Computed values

## NiCo2Ru3 [No. 164], lattice parameters set to Fe3Co2Ni values
DFT-PBE results
electronic density of states near the Fermi level (within about 0.2 eV): 1.246 states/eV per atom
near-EF spin polarization: -4.42 %
maximum spin magnetic moment on a single atom: 0.990 Bohr magnetons

## TiSiO4 [F-43m]
rigid-ion Morse (force field) results
B0: 109 GPa

## Cd4ZrCaSb4 [No. 10], (001) plane strained biaxially by -0.5%
DFT-PBE results
remark: doubtful
electronic density of states near the Fermi level (within about 0.2 eV): 0.337 states/eV per atom

## ZrGe2O6 [No. 21]
DFT-PBEsol results
calculated band gap: 4.16 eV